Calculated properties

Calculations on an O_{P}-O_{P} pair in GaP (charge +2, C2v symmetry, local vibrational mode: the highest of 6 found about its light atoms, shared by the defect's O and O) with DFT-r2SCAN yield a fractional contribution to the mode's kinetic energy from the defect's other oxygen atom of 0.44, a mode kinetic energy fraction on one of the two defect O atoms of 0.44, a fraction of the mode's kinetic energy on a Ga atom 1.99 Å from the defect's O atom of 0.03 and a displacement angle θ relative to ⟨111⟩ (other O of the two in the defect) of 13 °.
With DFT-r2SCAN, we obtain for a S_{Ge}-S_{Ge} pair in Ge (at the measured lattice, charge +2, D3d symmetry, local vibrational mode: the 2nd highest of 2, 2-fold degenerate) a fractional contribution to the mode's kinetic energy from the defect's other sulfur atom of 0.24, a mode kinetic energy fraction on one of the two defect S atoms of 0.20, a maximum kinetic energy distribution (KED) fraction among the 6 germanium atoms 2.38 Å from the defect's sulfur of 0.05, a kinetic energy fraction of the mode localized on the 2nd largest contributor of the 6 Ge neighbors at 2.38 Å from the defect S of 0.05, a kinetic energy fraction of the mode localised on the 3rd largest contributor of the 6 Ge neighbours at 2.38 Å from the defect S of 0.05 and a mode KE fraction on one Ge at 2.38 Å from defect S (4th highest of 6 values) of 0.04.